In-Ga-Zn oxide (amorphous, 1:1:4 metal atomic ratio), interstitial H (charge -1; with two electrons trapped on metals) | r²SCAN (remark: not checked against measurements; a learned potential made the glass; without the cell's charged background, about 0.2 eV higher per unit of positive charge; with the core hole its sign may differ; most sites may ionize in a larger cell; some sites aren't minima in HSE06; some sites include a lasting rearrangement of the glass; most sites are probably less stable than at charge +1) | initial-state O 1s binding energy shift (averaged over non-hydroxyl O within 4 Å of the defect, relative to the same atoms in the defect-free structure, mean of 16 sites) -0.06 eV | initial-state ΔEB(O 1s) (mean for non-hydroxyl O within 4 Å of the defect, referenced to the same atoms in the defect-free cell, lowest of 16 sites) -0.21 eV | initial-state O 1s binding energy shift (averaged over non-hydroxyl O within 4 Å of the defect, relative to the same atoms in the defect-free structure, maximum of 16 sites) 0.12 eV
amorphous form of InGaZnO4, O atom (bonded to 2 In and 2 Ga; 2.91 Å from the defect) at an O vacancy holding one H (charge +1; as H on metal; the missing O was bonded to 1 In, 1 Ga and 1 Zn; nearest metals Ga at 1.7 Å, Zn at 2.1 Å, In at 2.3 Å, Zn at 2.8 Å and Zn at 3.0 Å) | r²SCAN (remark: not checked against measurements; a learned potential made the glass; without the cell's charged background, about 0.2 eV higher per unit of positive charge; with the core hole its sign may differ) | initial-state contribution to the O 1s binding energy shift from the average over O atoms in the defect-free film 0.42 eV | initial-state ΔBE(O 1s) vs. the same atom without the defect 0.09 eV
In-Ga-Zn oxide (amorphous, 2:2:1 metal atomic ratio), O atom (bonded to 1 In, 2 Ga and 1 Zn; 2.34 Å from the defect) at interstitial H (charge -1; as H on metal; nearest metals Ga at 1.7 Å, Zn at 1.8 Å, Zn at 2.7 Å, Ga at 3.0 Å and Ga at 3.1 Å) | r²SCAN (remark: not checked against measurements; a learned potential made the glass; usually not the lowest form at this charge; without the cell's charged background, about 0.2 eV higher per unit of positive charge; with the core hole its sign may differ) | initial-state contribution to the O 1s binding energy shift from the average over O atoms in the defect-free film -0.49 eV | initial-state ΔBE(O 1s) vs. the same atom without the defect -0.77 eV
amorphous In-Ga oxide (In:Ga = 1:5), O atom (bonded to 3 Ga; 3.17 Å from the defect) at an O vacancy (charge 0; the missing O was bonded to 3 Ga; nearest metals Ga at 1.5 Å, Ga at 1.8 Å, Ga at 2.1 Å, Ga at 3.2 Å and Ga at 3.5 Å) | r²SCAN (remark: not checked against measurements; a learned potential made the glass; with the core hole its sign may differ) | initial-state contribution to the O 1s binding energy shift from the average over O atoms in the defect-free film -0.06 eV | initial-state ΔBE(O 1s) vs. the same atom without the defect -0.05 eV